First-principles data

[PBEsol] CuPd₂Fe in I4/mmm: magnetic moment = 0.95 μB/atom
[MS-B86bl] SnZnCoRh in F4̄3m: magnetic moment = 0.27 μB/atom